Simulation summary

DFT-PBE run on AlB2-type MgB2 (P6/mmm) finished: net magnetic moment = 0.00 μB/atom
DFT-r2SCAN run on orthorhombic GdCrReB6 (Imm2, No. 44) finished: net magnetic moment = 0.73 μB/atom
DFT-r2SCAN run on monoclinic Ba2LaTaAs5 (P2_1/m, No. 11) finished: net magnetic moment = 0.00 μB/atom
r2SCAN+rVV10 run on tetragonal Li2SrAs (P4/nmm, No. 129) finished: net magnetic moment = 0.00 μB/atom
DFT-PBE run on trigonal TiFeCo2Al2 (P3m1, No. 156) finished: net magnetic moment = 0.00 μB/atom
DFT-r2SCAN run on triclinic LiSeO3F (P1, No. 1) finished: net magnetic moment = 0.00 μB/atom
DFT-PBE run on CaBeF4 (I-42m) finished: net magnetic moment = 0.00 μB/atom
DFT-r2SCAN run on monoclinic BaFe2SbO6 (P2_1/m, No. 11) finished: net magnetic moment = 0.00 μB/atom
r2SCAN+rVV10 run on orthorhombic BiTh2ON (Cmme, No. 67) finished: net magnetic moment = 0.00 μB/atom
DFT-r2SCAN run on LiMg3Mn2H12 (R-3m) (remark: the magnetic order is undecided) finished: net magnetic moment = 0.11 μB/atom
DFT-r2SCAN run on trigonal Ta3W2C4 (P-3m1, No. 164) finished: net magnetic moment = 0.00 μB/atom
DFT-r2SCAN run on Na3Cu7S7 (P-6m2) finished: net magnetic moment = 0.00 μB/atom
DFT-r2SCAN run on triclinic Fe5Rh3O12 (P1, No. 1) finished: net magnetic moment = 0.25 μB/atom
r2SCAN+rVV10 run on trirutile V2WO6 finished: net magnetic moment = 0.00 μB/atom
DFT-PBE run on orthorhombic SrOsPtB2 (Fdd2, No. 43) finished: net magnetic moment = 0.00 μB/atom
DFT-r2SCAN run on cubic sodium tetracyanoborate (NaBC4N4) (Fd-3m, No. 227) finished: net magnetic moment = 0.00 μB/atom
DFT-r2SCAN run on trigonal Li2CaCr2O8 (P-3, No. 147) finished: net magnetic moment = 0.00 μB/atom
r2SCAN+rVV10 run on monoclinic NbReO4Cl4 (C2, No. 5) finished: net magnetic moment = 0.00 μB/atom
DFT-HSE06 run on KAgO (I4/mmm) finished: net magnetic moment = 0.00 μB/atom
DFT-r2SCAN run on triclinic SrB8O7N4 (P1, No. 1) finished: net magnetic moment = 0.00 μB/atom
DFT (LDA) run on tetragonal YNi2B2 (I4/mmm, No. 139) finished: net magnetic moment = 0.00 μB/atom
DFT-r2SCAN run on tetragonal MgCd(N3)4 (I-4, No. 82) finished: net magnetic moment = 0.00 μB/atom
DFT-r2SCAN run on tetragonal LiMgVO4 (I-4, No. 82) finished: net magnetic moment = 0.00 μB/atom
r2SCAN0 run on orthorhombic CsLiF2 (Ima2, No. 46) finished: net magnetic moment = 0.00 μB/atom